DFT results

Pca2₁ HfO2, (111) film at +2% biaxial strain, uniform polarization reversal through the tetragonal structure | r2SCAN+rVV10 (remark: the tetragonal structure is no minimum here, so the path may pass by others) | mean travel of the anions relative to the cations: 0.532 Å | effective charge of an anion over its travel: -1.93 e
nitrogen-doped polar orthorhombic HfO2 (space group Pca2_1), N on 3.12% of anion sites, compensating V_O on 1.56% of O sites, stress-free, Hf32O61N2 cell, uniform polarization reversal with oxygen crossing the cation planes, through Pbcm | r2SCAN+rVV10 | mean travel of the anions relative to the cations: 0.700 Å | effective charge of an anion over its travel: -2.03 e